{"formula": "MoF6/r-SnO2(110) (clean)", "case": "molecularly adsorbed at 0.78 per nm²", "xc": "r²SCAN+rVV10", "remark": "the gap nearly closes, so it's sensitive to the cell and method; at best metastable, as a reacted form is lower in r2SCAN+rVV10", "net Bader charge on the adsorbate [e]": -0.11, "vacuum level shift on adsorption [eV]": -0.75}